Calculated properties

Fe₅Ni₄Si₃ (space group C2/m) was studied in HSE06 (remark: doubtful: it includes the strain energy of another functional's geometry), where its energy relative to the Imm2 order with 67% unlike pairs equals 144.5 meV/atom.